Simulation summary

CuZn2GeSe4 [I-42m, No. 121] by DFT-r2SCAN => mean Cu Bader volume 15.3 Å^3, mean Zn Bader volume 14.9 Å^3, mean Ge Bader volume 20.1 Å^3, mean Se Bader volume 30.2 Å^3